Calculated properties

ZrTaCSn (P-3m1, #164), (11-20) face, d_slab = 8.2 Å by r2SCAN+D3(BJ) -> calculated band gap 0.0 eV
Pd5Ag (Cmmm, #65), (010) face, d_slab = 5.9 Å by DFT (PBEsol) (remark: doubtful) -> density of states within about 0.2 eV of the Fermi level 1.569 states/eV per atom
ZrNbSb (Pnma), neutral Zr vacancy, 24-atom cell, from the pure elements by SevenNet-0 (machine-learned potential) -> formation energy 1.7 eV
AuZn4Ga (P4/mmm), Si substituting for Ga, 1 in 4 by DFT (PBEsol) (remark: doubtful) -> substitution energy 0.5 eV
Nb2Te3 (C2/m, #12), (100) face, d_slab = 12.4 Å by DFT (r2SCAN) (remark: doubtful: this method may have relaxed the cell to another structure than the given one) -> density of states within about 0.2 eV of the Fermi level 0.420 states/eV per atom
V4Mo, (0001)-oriented slab, slab thickness ca. 9 Å, Miller indices {111} referred to the underlying cubic lattice by DFT (LDA) -> work function 4.0 eV
GeSc2Te4 (I-4m2, #119), (100) face, d_slab = 8.7 Å by DFT (PBEsol) -> electron affinity 4.2 eV
BaMgAsH (P3m1, #156), (11-20) face, d_slab = 6.8 Å by HISS -> calculated band gap 2.5 eV
MgRhNiIn (F-43m, #216), (110) face, d_slab = 8.8 Å by hybrid DFT (HSE06) -> density of states within about 0.2 eV of the Fermi level 0.393 states/eV per atom
CoPt5 (P4/mmm, #123), (101) face, d_slab = 10.6 Å by DFT (LDA) (remark: doubtful: it includes the strain energy of another functional's geometry) -> surface energy 2.4 J/m²
In2GaAlN4 (P-42m, #111), Sn-on-Ga substitution, site fraction 1/4 by DFT (PBEsol) (remark: doubtful) -> substitution energy 1.6 eV
MnGaSi (I4/mmm, #139), (101) face, d_slab = 8.7 Å by hybrid DFT (HSE06) (remark: doubtful) -> work function 4.1 eV